DFT results

Formula, System, Method, Remark, Result
clean Cu(111), "N atom (bonded to 2 C and Si) of intact adsorbed SiMe(NMe2)3, adsorbate coverage of 1.14 per nm²", r²SCAN+rVV10, -, bond distance R(N–C) 1.45 Å; bond distance R(N–Si) 1.73 Å; height relative to the topmost heavy atom of the surface before adsorption 5.0 Å
clean Si(100)-p(2×2) with buckled dimers, "N atom (in C4H10N; bonded to 2 C, and to Si of the surface) of reacted SiH2(NEt2)2 (split into C4H12NSi (on Si) and C4H10N (on Si)), adsorbate coverage of 0.42 per nm²", r²SCAN+rVV10, other products may be lower, bond distance R(N–C) 1.46 Å; adsorbate–substrate bond distance d(N–Si) 1.74 Å; height relative to the topmost heavy atom of the surface before adsorption 1.4 Å
α-cristobalite SiO2(101) with 4.9 single silanols per nm², "N atom (in a molecule with no bond to the surface; bonded to 3 C and Al) of intact adsorbed AlH3(NMe3), coverage 0.61 per nm²", r²SCAN+rVV10, -, bond distance R(N–C) 1.48 Å; bond distance R(N–Al) 1.99 Å; height relative to the topmost heavy atom of the surface before adsorption 2.4 Å
hydroxylated anatase TiO₂(001) at a terminal OH coverage of 4.7 nm⁻², "N atom (in C4H13N2Si; bonded to 2 C and Si; accepting an H bond from O) of the adsorbed product of the step O-H* + SiH(NMe2)3 → O-SiH(NMe2)2* + HNMe2, adsorbate coverage of 0.78 per nm²", r²SCAN+rVV10, the real surface's full reconstruction is left out; the product may have lower forms, bond distance R(N–C) 1.47 Å; bond distance R(N–Si) 1.76 Å; H···A distance as acceptor A in O–H···A 1.62 Å; height relative to the topmost heavy atom of the surface before adsorption 2.0 Å